DFT results

The reaction O-H* + O-InMe2* → (O)2InMe* + CH4 (later ligand exchange; following O-H* + InMe3 → O-InMe2* + CH4; the grafted In is bonded to one O of the surface) on amorphous SiO2 with 4.1 OH/nm² (1.45 nm² slab cell) was studied in RPBE//r²SCAN+rVV10 (remark: not checked against measurements; includes a rearrangement after desorption; one patch of a glass that a learned potential made), where its desorption energy of the gaseous product equals -0.32 eV.
Within HSE06-D3(BJ)//r²SCAN+rVV10 with a CCSD(T) cluster correction, the reaction Ge-H* + MoO2Cl2 → Ge-MoO2Cl* + HCl (ligand exchange on a hydrogen-ended surface) on Ge(111) saturated with one H on every outermost Ge atom (1.25 nm² slab cell) (remark: not checked against measurements) is found to have a desorption energy of the gaseous product of 0.04 eV.
Within ωB97M-V//r²SCAN+rVV10, the reaction O-H* + HfCp(NMe2)3 → O-Hf(C5H5)(NMe2)2* + HNMe2 (first ligand exchange) on monoclinic HfO2(-111) ALD starting surface with 2.3 terminal hydroxyls and 2.3 bridging hydroxyls (OH) per nm² (1.31 nm² slab cell) (remark: not checked against measurements; includes a rearrangement after desorption; other bonds change too) is found to have a desorption energy of the gaseous product of -0.36 eV.
Within rev-vdW-DF2//r²SCAN+rVV10, the reaction H* + H* → H2(g) (recombinative desorption; both atoms leave one Ge atom) with both atoms from the first of two neighbouring top atoms that aren't dimerised (GeH-H and GeH-H) on H-covered Si(001)-2×1, with its top two layers of Ge (2.36 nm² slab cell) (remark: not checked against measurements; includes a rearrangement after desorption) is found to have a desorption energy of the gaseous product of -0.26 eV.
Within rev-vdW-DF2//r²SCAN+rVV10, the reaction N-H* + Ir(acac)3 → N-Ir(acac)2* + Hacac (first ligand exchange) on β-Si3N4 (0001) surface with NH2 and NH densities of 6.0 and 6.0 nm⁻², respectively (1.50 nm² slab cell) (remark: not checked against measurements) is found to have a desorption energy of the gaseous product of 0.70 eV.
The reaction O-H* + Hf(NEt2)4 → O-Hf(NEt2)3* + HNEt2 (first ligand exchange) on hydroxyl-terminated α-Al2O3(0001), 15.3 bridging OH per nm² (1.37 nm² slab cell) was studied in r²SCAN+rVV10 (remark: not checked against measurements; includes a rearrangement after desorption; other bonds change too), where its desorption energy of the gaseous product equals -1.06 eV.
The etch step *MoF4 + *F → MoF5(g) (the Mo is an adatom, and takes F from the terrace) on Mo(110) with a terrace F coverage of 8.0 nm⁻² (lateral cell area of 1.12 nm²) was studied in r²SCAN+rVV10 (remark: not checked against measurements; the open-shell product is less sure; the product is barely a minimum), where its desorption energy of the gaseous product equals 3.93 eV.
The etch step (*Si)SiI3 + I(g) → *Si• + SiI4(g) (I• breaking the last Si-Si back bond) on Si(111) terminated with one H per outermost Si atom (lateral cell area of 1.15 nm²) was studied in r²SCAN+rVV10 (remark: not checked against measurements; its electronic state is in doubt), where its desorption energy of the gaseous product equals 0.45 eV.
The etch step *RuO3 + *Cl → RuO3Cl(g) (the Ru is an adatom, and takes Cl from the terrace) on Ru(0001) with a terrace Cl coverage of 6.0 nm⁻² (lateral cell area of 1.01 nm²) was studied in r²SCAN+rVV10 (remark: not checked against measurements; the open-shell product is less sure; the product is barely a minimum), where its desorption energy of the gaseous product equals 4.52 eV.
Within RPBE//r²SCAN+rVV10, the ligand transfer F* + HCl → Cl* + HF, which hands Cl to a top Zn atom (originally bonded to 4 F and 1 O) on fluorinated wz-ZnO(10-10), 11.9 F nm⁻² (lateral cell area of 1.34 nm²) (remark: not checked against measurements; includes a rearrangement after desorption; the surface is metastable, as it has a lower form) is found to have a desorption energy of the gaseous product of -0.59 eV.